Computed values

According to PBEsol at r2SCAN's lattice, Mg on Si's site in 4H-SiC (P63mc) (4H polytype, charge +1, C3v symmetry) has an interatomic distance d_Mg–C from the defect Mg, averaged over 4 adjacent C atoms of 2.115 angstrom.